DFT results

A Ga atom (bonded to 2 N at 1.89 to 1.95 Å and 2 O at 1.98 to 2.00 Å; bonded to the added O; 0.8 Å into the GaN from the interface at the Ga face (0001) of GaN) at an N vacancy with added O (charge +1; 1.3 Å into the GaN from the interface at the Ga face (0001) of GaN) in a stack of SiO2/GaN (polar faces) was studied in HSE06 ΔSCF (remark: atoms' shifts narrowly missed their lab check; one small model of the interface), where its Ga 2p CLS vs. the same atom with the defect absent equals 0.97 eV.
A Ga atom (bonded to 3 O at 1.86 to 1.89 Å and 1 N at 1.93 Å; bonded to the added N; 0.4 Å into the amorphous InGaZn4O7 from the interface) at an O vacancy with added N (charge +1; 0.2 Å into the amorphous HfO2 from the interface) in a stack of a-HfO2/a-InGaZn4O7 stack was studied in HSE06 ΔSCF (remark: atoms' shifts narrowly missed their lab check; one small model of the interface), where its Ga 2p chemical shift from the average binding energy in the bulk-like region of the amorphous InGaZn4O7 in the absence of the defect equals -0.26 eV.
A Ga atom (neighbours O at 1.85, 1.88 and 1.92 Å; H at 1.59 Å; nearest metal Ga at 3.16 Å; 1.59 Å from the defect) at an O vacancy holding one H (charge +1; as H on metal; the missing O was bonded to 2 Ga and 1 Zn; nearest metals Ga at 1.6 Å, Zn at 2.4 Å, Ga at 2.4 Å, Ga at 3.1 Å and Ga at 3.1 Å) in amorphous oxide of Ga and Zn in the atomic ratio 2:1 was studied in LAK ΔSCF on r2SCAN geometries (remark: not checked against measurements; a learned potential made the glass; without the cell's charged background, about 0.2 eV higher per unit of positive charge), where its Ga 2p core-level binding energy shift relative to the Ga average in the defect-free film equals 0.60 eV.
A Ga atom (with a share of the trapped electrons; neighbours O at 1.86, 1.87 and 2.00 Å; nearest metal Ga at 2.47 Å; 1.52 Å from the defect) at an O vacancy (charge 0; the missing O was bonded to 3 Ga; nearest metals Ga at 1.5 Å, Ga at 1.7 Å, Ga at 2.5 Å, Ga at 3.3 Å and Ga at 3.5 Å) in In-Ga-Zn oxide (amorphous, 1:4:1 metal atomic ratio) was studied in HSE06 ΔSCF on r2SCAN geometries (remark: not checked against measurements; a learned potential made the glass), where its Ga 2p core-level binding energy shift relative to the Ga average in the defect-free film equals -0.45 eV.
A Ga atom (with a share of the trapped electrons; neighbours O at 1.87, 1.93 and 2.02 Å; nearest metal Zn at 2.50 Å; 1.72 Å from the defect) at an O vacancy holding one H (charge -1; as H on metal; the missing O was bonded to 2 Ga and 1 Zn; nearest metals Zn at 1.7 Å, Ga at 1.7 Å, Ga at 2.1 Å, Zn at 3.4 Å and Ga at 3.5 Å) in amorphous oxide of Ga and Zn in the atomic ratio 1:1 was studied in HSE06 ΔSCF on r2SCAN geometries (remark: not checked against measurements; a learned potential made the glass; metals trap two of the electrons; without the cell's charged background, about 0.2 eV higher per unit of positive charge), where its Ga 2p core-level binding energy shift relative to the Ga average in the defect-free film equals -0.95 eV.
A Ga atom (with a share of the trapped electrons; neighbours O at 1.88, 1.90 and 1.93 Å; nearest metal In at 2.70 Å; 1.42 Å from the defect) at an O vacancy (charge 0; the missing O was bonded to 1 In and 3 Ga; nearest metals Ga at 1.4 Å, In at 2.0 Å, Ga at 2.3 Å, Ga at 2.6 Å and Ga at 3.5 Å) in amorphous In-Ga-Zn oxide (In:Ga:Zn = 1:2:1) was studied in HSE06 ΔSCF on r2SCAN geometries (remark: not checked against measurements; a learned potential made the glass), where its Ga 2p core-level binding energy shift relative to the Ga average in the defect-free film equals -0.24 eV.
A Ga atom (with a share of the trapped electrons; neighbours O at 1.97, 2.00, 2.08 and 2.10 Å; nearest metal Ga at 2.52 Å; 1.55 Å from the defect) at an O vacancy with one H 2.2 Å away (charge -1; as H on metal; the missing O was bonded to 3 Ga; the metals nearest to the vacant site are Ga at 1.5 Å, Ga at 1.6 Å, Ga at 2.2 Å, In at 3.2 Å and Ga at 3.4 Å) in amorphous oxide of In and Ga in the atomic ratio 1:5 was studied in HSE06 ΔSCF on r2SCAN geometries (remark: not checked against measurements; a learned potential made the glass; metals trap two of the electrons, and in HSE06 such forms are almost never as stable as charge +1; without the cell's charged background, about 0.2 eV higher per unit of positive charge), where its Ga 2p core-level binding energy shift relative to the Ga average in the defect-free film equals -0.23 eV.
A Ga atom (neighbours O at 1.81, 1.82, 1.85 and 1.88 Å; nearest metal Ga at 2.93 Å) in In-Ga-Zn oxide (amorphous, 3:2:1 metal atomic ratio) (no defects, quench #4) was studied in LAK ΔSCF on r2SCAN geometries (remark: not checked against measurements; a learned potential made the glass), where its Ga 2p core-level binding energy shift relative to the Ga average in the defect-free film equals -0.03 eV.